crystal; space group; case; functional; remark; result
SrIrPd; Imma; -; r²SCAN; -; "mean density of states in a window of roughly ±0.2 eV centred on E_F 0.520 states/eV per atom; polycrystalline shear modulus in the Voigt-Reuss-Hill approximation 51.75 GPa; VRH Young's modulus 136.1 GPa; VRH Poisson's ratio 0.315; polycrystalline longitudinal sound velocity 4.181 km s⁻¹; transverse wave speed c_T in a polycrystalline solid 2.175 km s⁻¹"
MnPt5Ga4; #123; -; r²SCAN; -; average volume per atom 14.9 Å³/atom
Cr8Ni; #139; -; r²SCAN; -; formation energy from the elements 0.34 eV atom⁻¹
In2Al3N3P2; #160; under uniaxial strain of -1.5% in the [0001] direction; PET-OMAD-S (machine-learned potential); -; "total energy per atom referenced to zero strain 2.216 meV/atom; applied uniaxial stress (σ > 0 for tension) -3.080 GPa"
MnZnGa4O8; #216; (111)-plane biaxial strain: -1%; GGA-PBEsol; doubtful; hole conductivity effective mass (directional harmonic mean) 3.530 m₀
Ca4SSe3; #65; -; PET-OMAD-S (machine-learned potential); -; average volume per atom 24.5 Å³/atom
rock-salt chromium monocarbide; -; (001)-plane biaxial strain: -3%; GGA-PBEsol; -; "mean density of states in a window of roughly ±0.2 eV centred on E_F 0.983 states/eV per atom; average v_F 3.292 10⁵ m/s; maximum site-projected spin moment 0.000 μ_B; total energy per atom referenced to zero strain 35.22 meV/atom; average in-plane stress (tensile positive) -25.95 GPa"
MnAgIn2Te4; #121; (001)-plane biaxial strain: -3%; HSE; -; magnetic moment per atom 0.52 μ_B/atom